Calculated properties

Compound & Symmetry & System & Theory & Remark & Result & measured \\
\hline
orthorhombic SbB2NAs2 & #44 & under 1 GPa pressure & HSE06+D3(BJ) & - & density of electronic states g(E) within roughly 0.2 eV on either side of the Fermi level 0.163 states/eV per atom & - \\
tetragonal CoGdGe3 & #107 & with the lattice vectors of LaCoGe3 & optB86b-vdW+U+SOC & - & density of electronic states g(E) within roughly 0.2 eV on either side of the Fermi level 0.342 states/eV per atom; largest single-site spin moment (m_max) 6.859 μ_B; magnitude of the largest atomic orbital magnetic moment 0.004 μ_B & - \\
tetragonal SnNiCo2 & #123 & with the lattice vectors of Co2NiGa & HSE06 hybrid DFT & - & density of electronic states g(E) within roughly 0.2 eV on either side of the Fermi level 0.306 states/eV per atom; spin polarization near the Fermi level -0.54 %; largest single-site spin moment (m_max) 1.837 μ_B & - \\
tetragonal MoTiCN & #123 & - & r2SCAN meta-GGA & - & density of electronic states g(E) within roughly 0.2 eV on either side of the Fermi level 0.516 states/eV per atom; mean Fermi velocity ⟨vF⟩ 6.070 10⁵ m/s & - \\
Pd3Se4 & C2/m & -1.5% uniaxial strain along [100] & GGA-PBEsol & - & density of electronic states g(E) within roughly 0.2 eV on either side of the Fermi level 0.448 states/eV per atom; total energy per atom referenced to zero strain 0.944 meV atom⁻¹; σ_uniaxial (tensile > 0) -1.020 GPa & - \\
hexagonal SnNi3 & #194 & uniaxial strain ε = +2% along [11-20] & r2SCAN meta-GGA & - & density of electronic states g(E) within roughly 0.2 eV on either side of the Fermi level 0.589 states/eV per atom; total energy per atom referenced to zero strain 3.074 meV atom⁻¹; σ_uniaxial (tensile > 0) 3.894 GPa & - \\
B2 PdMn & #221 & under biaxial strain of +2.4% in the (001) plane & WC & not the ground state & density of electronic states g(E) within roughly 0.2 eV on either side of the Fermi level 0.473 states/eV per atom; mean Fermi velocity ⟨vF⟩ 5.750 10⁵ m/s; spin polarization near the Fermi level -43.21 %; largest single-site spin moment (m_max) 3.795 μ_B; magnetocrystalline anisotropy energy E_MCA (positive favors an easy axis) 0.045 meV atom⁻¹; uniaxial magnetocrystalline anisotropy constant Ku (positive for easy axis) 0.493 MJ/m³ & unstrained PdMn (P4/mmm): ordered moment = 4.4 μB (for Mn, neutron diffraction) \\
monoclinic SnVS2Se2 & #6 & - & DFT-LDA & - & density of electronic states g(E) within roughly 0.2 eV on either side of the Fermi level 0.500 states/eV per atom; spin polarization near the Fermi level 23.39 %; largest single-site spin moment (m_max) 0.540 μ_B & - \\
tetragonal InMnNb2 & #123 & - & WC & - & density of electronic states g(E) within roughly 0.2 eV on either side of the Fermi level 0.759 states/eV per atom; mean Fermi velocity ⟨vF⟩ 3.412 10⁵ m/s & - \\
CoPd7 & Fm-3m & on the lattice of CoFe7 & TM & - & density of electronic states g(E) within roughly 0.2 eV on either side of the Fermi level 1.120 states/eV per atom; spin polarization near the Fermi level -31.46 %; largest single-site spin moment (m_max) 2.038 μ_B & - \\
SrCuMnGe2 & I-4m2 & +2% uniaxial strain along [001] & HSE06 hybrid DFT & - & density of electronic states g(E) within roughly 0.2 eV on either side of the Fermi level 0.232 states/eV per atom; spin polarization near the Fermi level 21.40 %; largest single-site spin moment (m_max) 4.280 μ_B & - \\
tetragonal CuPd3La2Si4 & #115 & - & vdW-DF-cx & doubtful & density of electronic states g(E) within roughly 0.2 eV on either side of the Fermi level 0.480 states/eV per atom & - \\
TaCo2Al3 & P4/mmm & - & SCAN & - & density of electronic states g(E) within roughly 0.2 eV on either side of the Fermi level 0.459 states/eV per atom & - \\
cubic NiBiO3 & #221 & - & LDA+SOC & - & density of electronic states g(E) within roughly 0.2 eV on either side of the Fermi level 0.463 states/eV per atom & - \\
cubic HgPd7 & #225 & - & rSCAN & doubtful & density of electronic states g(E) within roughly 0.2 eV on either side of the Fermi level 1.563 states/eV per atom & - \\
Cu2ZnSi2 & C2/m & +2% biaxial strain in the (001) plane & GGA-PBEsol & - & density of electronic states g(E) within roughly 0.2 eV on either side of the Fermi level 0.309 states/eV per atom; average of the two in-plane principal stresses (tension taken as positive) 2.790 GPa & - \\
tetragonal AlPt2Cd & #123 & with the lattice vectors of MgPt2Al & rSCAN & - & density of electronic states g(E) within roughly 0.2 eV on either side of the Fermi level 0.351 states/eV per atom; mean Fermi velocity ⟨vF⟩ 7.033 10⁵ m/s & - \\
monoclinic Al4AgMgBa2 & #12 & +1.6% strain along [010], no Poisson relaxation & GGA-PBEsol & - & density of electronic states g(E) within roughly 0.2 eV on either side of the Fermi level 0.716 states/eV per atom; total energy per atom referenced to zero strain 1.904 meV atom⁻¹; σ_uniaxial (tensile > 0) 1.344 GPa & - \\
monoclinic V2PdSe6 & #12 & - & r2SCAN+D3(BJ) & - & density of electronic states g(E) within roughly 0.2 eV on either side of the Fermi level 0.651 states/eV per atom & - \\
hexagonal Pt5Ta & #189 & - & r2SCAN meta-GGA & - & density of electronic states g(E) within roughly 0.2 eV on either side of the Fermi level 0.655 states/eV per atom & - \\
VCrPt6 & P4/mmm & +0.75% biaxial strain in the (001) plane & BEEF-vdW & - & density of electronic states g(E) within roughly 0.2 eV on either side of the Fermi level 1.043 states/eV per atom; spin polarization near the Fermi level 50.65 %; largest single-site spin moment (m_max) 3.205 μ_B; total energy per atom referenced to zero strain 1.390 meV atom⁻¹; average of the two in-plane principal stresses (tension taken as positive) 2.026 GPa & - \\
trigonal Al2PdPt3Y2 & #156 & - & HSE06 hybrid DFT & - & density of electronic states g(E) within roughly 0.2 eV on either side of the Fermi level 0.446 states/eV per atom & - \\
Fe2Ir4Ni3 & C2/m & - & DFT-LDA & not the ground state & density of electronic states g(E) within roughly 0.2 eV on either side of the Fermi level 1.272 states/eV per atom; spin polarization near the Fermi level 2.74 %; largest single-site spin moment (m_max) 1.858 μ_B & - \\
cubic SnLa & #221 & - & r2SCAN meta-GGA & - & density of electronic states g(E) within roughly 0.2 eV on either side of the Fermi level 1.293 states/eV per atom; mean Fermi velocity ⟨vF⟩ 4.019 10⁵ m/s & - \\